Computed values

BiSbAs2 (R3m), +0.5% uniaxial strain along [1-100] by r2SCAN+D3(BJ) -> frequency of the lowest Γ-point optical mode (negative values denote imaginary frequencies) 45.72 cm-1
MgAg2GeSe4 (I-42m, #121) by evGW@r2SCAN -> calculated minimum vertical band gap 1.477 eV
Zn5S3Te2 (C2, #5), +1.5% [010] uniaxial strain by PET-OMat-S (machine-learned potential) -> average volume per atom 24 Å^3/atom
InAlPAs (R3m), +2% biaxial strain in the (0001) plane by DFT (r2SCAN) -> relative change in the (0001) interplanar spacing -1.021 %
LuCuO2 (P63/mmc, #194) by TPSSh -> calculated minimum vertical band gap 3.648 eV
cobalt monosilicide (Pnma, #62), -1.2% (001) biaxial strain by MACE-MPA-0 (machine-learned potential) -> energy difference ΔE with respect to the unstrained lattice 3.183 meV/atom, average in-plane normal stress (+ tensile, − compressive) -3.729 GPa
AuAgIn (P4/nmm, #129) by PET-OMat-S (machine-learned potential) -> bulk modulus B_0 69 GPa
Ta4SiCN2 (Pmm2) by DFT-PBEsol -> ρ(300 K) 65 μΩ-cm
PdIn (P213, #198) by DFT (LDA) -> DOS within ~0.2 eV of E_F 0.274 states/eV per atom
Cu2GaAlSeS3 (P1) by PET-OMAD-S+D3(BJ) (machine-learned potential) -> G_Hill 30.93 GPa, Young's modulus E in the Hill approximation 83.08 GPa, Poisson's ratio (Voigt–Reuss–Hill average) 0.343, polycrystalline P-wave velocity 5.351 km/s, v_t (polycrystal) 2.617 km/s, Debye temperature (elastic) 331.9 K
DyMn2GeSi (I4mm, #107), in the LaMn2GeSi lattice by DFT-PBEsol -> net spin moment 1.7 μ_B/atom
PdPtGe (P4/nmm, #129) by DFT (r2SCAN) -> DOS within ~0.2 eV of E_F 0.154 states/eV per atom, Drude ħω_p (rms average over x, y and z) 3.067 eV, ħω_p,ab 3.264 eV, unscreened plasma frequency along c 2.628 eV, directionally averaged resistivity–mean free path product 33.36 10⁻¹⁶ Ω m², ρλ figure of merit for basal-plane transport 27.57 10⁻¹⁶ Ω m²